Simulation summary

Task: estimate the HSE06 result for a (10-14) slab of La<sub>2</sub>ZnSnO<sub>6</sub> (No. 148) (terminated by 2 O over La<sub>2</sub>ZnSnO<sub>2</sub>, from the bulk band edges).
Answer: IP 6.9 eV

Task: estimate the r2SCAN result for a neutral vacancy on the Si sublattice in Al<sub>4</sub>SiO<sub>8</sub> (No. 12) (Si-rich conditions).
Answer: formation energy before relaxation 16.47 eV and net magnetic moment change Δμ 2 μB